Calculated properties

| Crystal | Symmetry | Method | Result |
|---|---|---|---|
| CaCu2AlSi | Imm2 | r²SCAN | first-neighbor distance r(Cu–Si) 2.34 Å; first-neighbor distance r(Cu–Al) 2.47 Å; first-neighbor distance r(Ca–Cu) 3.07 Å |
| Nb3MnTe6 | P6322, no. 182 | r2SCAN+rVV10 | magnitude of the Mn spin magnetic moment with spin-orbit coupling 4.19 μ_B |